* B₇N₄P₃ [R3m], +1.5% biaxial strain in the (0001) plane: r2SCAN meta-GGA density of states within about 0.4 eV of the Fermi energy 0.024 states/eV per atom
* TiNbRu₂ [P4/mmm]: AM05 (remark: doubtful: it includes the strain energy of another functional's geometry) E_f -0.48 eV/atom